Computed values

Crystal, System, Theory, Remark, Quadrupole coupling eQVzz/h of ⁶¹Ni [MHz], Field-gradient asymmetry η
silicon (Si), "Niᵢ–Se_Si, charge +1, spin 1/2, about Cs symmetry, nucleus: Ni with 5 Si at 2.31 to 2.41 Å and 1 Se at 2.43 Å, part of the defect, 4.6 Å from the atom with the most spin", HSE06 hybrid DFT, not checked against measurements; probably depends on the cell's size, -7.47, 0.01